r2SCAN with half a core hole gives an O atom (neighbours Ga at 1.87 Å (which has 4 O), Zn at 2.09 Å (3 O), In at 2.09 Å (6 O); 3.26 Å from the defect) at an O vacancy (charge 0; the missing O was bonded to 2 Ga and 1 Zn; nearest metals Ga at 2.3 Å, Zn at 2.7 Å, Ga at 3.1 Å, Ga at 3.2 Å and Zn at 3.5 Å) in amorphous InGaZnO4 (1 eV broadening, energy scale calibrated to ZnO's measured peak) (remark: not checked against measurements; a learned potential made the glass; includes a lasting rearrangement of the glass) an O K-edge XAS peak cross-section (1st of 2 peaks) of 1.27 Mb and a σ_peak (O K-edge, 2nd of 2 peaks) of 0.88 Mb.